| Formula | Space group | System | Functional | Atomic volume [Å³/atom] |
|---|---|---|---|---|
| Ti2Ru3In | P4/mmm | - | DFT (PBEsol) | 14.8 |
| GaAlBAs3 | P3m1 | at 7.5 GPa | DFT (PBEsol) | 18.2 |